{"formula": "cubic ZrCu4Ag", "sg": "F-43m, cubic", "xc": "r²SCAN", "magnetic moment [μB/atom]": 0.00}
{"formula": "Zn2Co3O8", "sg": "P4332", "xc": "r²SCAN", "largest atomic moment [μB]": 0.68, "magnetisation [T]": 0.00, "lead of parallel spins over the best other order [meV per magnetic atom]": -7}
{"formula": "(10-1)-oriented monoclinic CoSi3P3 surface", "sg": "P21, monoclinic", "case": "without spin polarization", "xc": "r²SCAN", "remark": "may be polar", "surface energy [J/m2]": 1.47}
{"formula": "Ba3Bi2TeO9", "sg": "P-3c1", "xc": "r²SCAN", "magnetic moment [μB/atom]": 0.00}
{"formula": "monoclinic Zr7As4", "sg": "C2/m, monoclinic", "xc": "r²SCAN", "formation energy [eV/atom]": -1.13}
{"formula": "LiBiBr4", "sg": "C2/m", "xc": "r²SCAN", "density [g/cm³]": 4.66, "energy above competing phases [meV/atom]": 21, "cohesive energy [eV/atom]": 2.65}
{"formula": "(10-11)-oriented hexagonal ScNi6Ge4 surface", "sg": "P-6m2, hexagonal", "case": "without spin polarization", "xc": "r²SCAN", "surface energy [J/m2]": 1.57}
{"formula": "orthorhombic Zr3AuN", "sg": "Cmcm, orthorhombic", "xc": "r²SCAN", "volume [Å³/atom]": 17.6}
{"formula": "hexagonal Hf3Pd2PtGa3", "sg": "P-6, hexagonal", "xc": "r²SCAN", "bulk modulus [GPa]": 164}
{"formula": "orthorhombic Cu2GeTeS2", "sg": "Imm2, orthorhombic", "xc": "HSE", "calculated band gap [eV]": 1.08}
{"formula": "(101)-oriented tetragonal LiZn12 surface", "sg": "I4/mmm, tetragonal", "xc": "RPBE", "remark": "on the LiZn4 side of (101), O next to Li and Zn, H to Zn", "barrier to splitting gaseous H2O in RPBE [eV]": 0.27, "barrier to splitting adsorbed H2O in RPBE [eV]": 0.81, "transition-state energy for splitting H2O in RPBE [eV]": 0.267, "energy of H2O's fragments side by side in RPBE [eV]": -0.74}
{"formula": "(110)-oriented tetragonal Zr2Ru5SiB2 surface", "sg": "P4/mbm, tetragonal", "xc": "r²SCAN", "surface energy [J/m2]": 2.64}
{"formula": "rhombohedral Sr3HoRhO6", "sg": "R-3c, rhombohedral", "xc": "DD-r2SCANH", "remark": "4f levels left out", "excess of the least direct gap over the band gap by DD-r2SCANH [eV]": 0.08}
{"formula": "rhombohedral K2Sn2O3", "xc": "r²SCAN", "formation energy [eV/atom]": -1.58}
{"formula": "Hg3ZnTe4", "sg": "I-42m", "xc": "r²SCAN", "volume [Å³/atom]": 33.5}
{"formula": "tetragonal LiMg2AlSe4", "sg": "I-42m, tetragonal", "xc": "HSE", "calculated band gap [eV]": 3.83}